DFT results

Ca2SnP (#63) by r2SCAN+rVV10 => volume-normalised absorption cross-section of a small spherical particle in water over 400–700 nm 20 μm²/μm³, volume-normalised absorption cross-section of a small spherical particle in water over 700–1350 nm 9.0 μm²/μm³